First-principles data

r²SCAN+U predicts that CoLa<sub>2</sub>O<sub>5</sub> (P1) has a magnetic moment per atom of 0.00 μB/atom.